First-principles data

Formula & Space group & Case & Functional & Result \\
\hline
V2MnFeIr2Al2 & P-4m2 & - & r2SCAN + SOC & orbital moments (spins along c, Fe) 0.016 μB; orbital moments (spins along a, Fe) 0.020 μB \\
TlLaSnBr6 & P-31c & - & hybrid DFT (HSE06) & calculated band gap 3.79 eV \\
tetragonal CuGaSnSe4 & I-4, No. 82 & - & r2SCAN+rVV10 & rms displacement along one axis at 0 K (Cu) 0.053 Å; rms displacement along one axis at 0 K (Ga) 0.045 Å; rms displacement along one axis at 0 K (Sn) 0.039 Å; rms displacement along one axis at 0 K (Se) 0.044 Å \\
hexagonal Ca3(BO3)P & P63/mmc, No. 194 & negative charge carriers (e⁻) & HSE06 + SOC & Seebeck coefficient at 900 K (doping 1e+18 per cm³) -654 μV/K; Seebeck coefficient at 900 K (doping 1e+19 per cm³) -459 μV/K; Seebeck coefficient at 900 K (doping 1e+20 per cm³) -284 μV/K; Seebeck coefficient at 900 K (doping 1e+21 per cm³) -146 μV/K \\